First-principles data

[transition-state theory on rev-vdW-DF2//r2SCAN+rVV10] α-cristobalite SiO2(101) surface with 4.9 single silanol groups/nm², reaction Ga-O-H* + InMe3 → Ga-O-InMe2* + CH4 (next cycle's ligand exchange; following O-H* + GaMe3 → O-GaMe2* + CH4 and then O-GaMe2* + H2O → O-GaMe(OH)* + CH4 and then O-GaMe(OH)* + H2O → O-Ga(OH)2* + CH4; the grafted Ga is bonded to one O and one OH of the surface), A_cell = 1.63 nm² (remark: r2SCAN+rVV10 missed its lab check on barriers; the reference surface relaxed to a lower form; the starting fragment isn't quite the equation's): log_10 r for barrier crossing from the gas phase (r in s⁻¹ per unoccupied site, p = 1 Torr, T = 400 °C) = 4.2, log10 k for the surface reaction of the adsorbed reactant (k in s⁻¹, 100 °C) = 9.5, log10 k for the surface reaction of the adsorbed reactant (k in s⁻¹, 200 °C) = 10.2, log10 k for the surface reaction of the adsorbed reactant (k in s⁻¹, 300 °C) = 10.7, log10 k for the surface reaction of the adsorbed reactant (k in s⁻¹, 400 °C) = 11.0
[transition-state theory on r2SCAN+rVV10] Si(100)-(2×1), with one H on each dimer atom, reaction Si-H* + TaCl5 → Si-Cl* + TaHCl4 (ligand's swap with surface hydrogen), 1.18 nm² cell (remark: not checked against measurements): log_10 r for barrier crossing from the gas phase (r in s⁻¹ per unoccupied site, p = 1 Torr, T = 100 °C) = -4.4, log_10 r for barrier crossing from the gas phase (r in s⁻¹ per unoccupied site, p = 1 Torr, T = 200 °C) = -3.4, log_10 r for barrier crossing from the gas phase (r in s⁻¹ per unoccupied site, p = 1 Torr, T = 300 °C) = -2.8, log_10 r for barrier crossing from the gas phase (r in s⁻¹ per unoccupied site, p = 1 Torr, T = 400 °C) = -2.3, log10 k for the surface reaction of the adsorbed reactant (k in s⁻¹, 100 °C) = -1.8, log10 k for the surface reaction of the adsorbed reactant (k in s⁻¹, 200 °C) = 1.2
[transition-state theory on RPBE//r2SCAN+rVV10] Si3N4 (amorphous, surface F: 4.3 nm⁻², surface NH: 4.3 nm⁻²), etch step (*N)2SiF2 + H(g) → (*N)SiF2• + *NH (H• breaking the Si-N back bond, from the N side; once the site has reacted with 1 HF), site starting with two Si–F bonds (1.58, 1.58 Å) and two Si–N bonds (1.72, 1.74 Å) on one Si, rupture of the 1.74 Å bond, 1.16 nm² per cell (remark: r2SCAN+rVV10 missed its lab check on barriers; a lower path may exist; its edge-sharing tetrahedra may be unusually reactive; one patch of a glass that a learned potential made; one site of one small amorphous model; semilocal DFT tends to lower or remove radicals' barriers; the surface is metastable, as it has a lower form): common logarithm of the rate in s⁻¹ per empty site for crossing the barrier from the gas at 1 Torr and 25 °C = -15.7, common logarithm of the rate in s⁻¹ per empty site for crossing the barrier from the gas at 1 Torr and 250 °C = -6.8, common logarithm of the rate in s⁻¹ per empty site for crossing the barrier from the gas at 1 Torr and 600 °C = -2.1